Computed values

compound; symmetry; case; method; remark; basal-plane ρe-ph at 300 K [μΩ·cm]; phonon-induced electrical resistivity in the c direction at 300 K [μΩ·cm]; electron-phonon coupling strength λ; electron mean free path (EMFP) at 300 K [nm]; observed
ordered ZrIn0.5Al0.5; P4/mmm, #123; -; r2SCAN meta-GGA; -; 15.54; 61.73; 0.394; 6.920; -
LaNiZnSi; R3m, #160; -; r2SCAN meta-GGA; -; 33.38; 93.89; 0.690; 4.532; -
CaYPt2; P4/mmm, #123; -; r2SCAN meta-GGA; -; 6.749; 6.993; 0.208; 17.89; -
Y4RuAg3; P4/mmm, #123; -; r2SCAN meta-GGA; -; 22.61; 17.29; 0.349; 6.670; -
BaCuAl2; R-3m, #166; -; r2SCAN meta-GGA; -; 23.52; 66.37; 0.669; 6.180; -
SrCa2Al; P4/mmm, #123; -; r2SCAN meta-GGA; -; 30.98; 19.16; 0.325; 7.186; -
YZnP; P-6m2, #187; at the lattice parameters of YCuP; DFT (PBEsol); doubtful; 35.38; 43.94; 0.104; 23.53; -
SrRhGa; P4/nmm, #129; -; DFT (PBEsol); doubtful; 53.88; 39.12; 0.140; 11.92; -
Nb2CN; P6_3/mmc, #194; -; DFT (PBEsol); -; 26.99; 17.22; 0.715; 4.270; -
La2AgAl7; P-4m2, #115; -; r2SCAN meta-GGA; -; 46.56; 62.54; 0.234; 8.647; -
Mg4RhAg; P4/mmm, #123; -; r2SCAN meta-GGA; -; 5.626; 6.886; 0.182; 24.90; -
RhSn2; I4/mcm, #140; -; r2SCAN meta-GGA; -; 15.56; 30.34; 0.443; 9.243; -
In; I4/mmm; -; DFT (PBEsol); -; 7.400; 7.694; 0.872; 10.00; resistivity = 8.33 μΩ cm (in the basal plane, 298 K), resistivity = 8 μΩ cm (tetragonal, single crystal, along c, 298 K), electron–phonon coupling constant = 0.81 (empirical value)
Ta2W3V4; P-3m1; -; r2SCAN meta-GGA; -; 14.96; 16.78; 0.651; 4.275; -
WPtRu; P4/nmm, #129; at the lattice parameters of WPtCu; r2SCAN meta-GGA; -; 13.77; 69.11; 0.450; 5.385; -
SrRuGa; P4/nmm, #129; -; r2SCAN meta-GGA; -; 38.91; 107.1; 0.431; 4.436; -